First-principles data

crystal & observed & theory & energy of formation [eV/atom] \\
\hline
tetragonal cuprous sulfide & Cu2S (P21/c): formation enthalpy -19 kcal/mol (crystalline, from alpha sulfur) & r2SCAN+rVV10 & -0.20 \\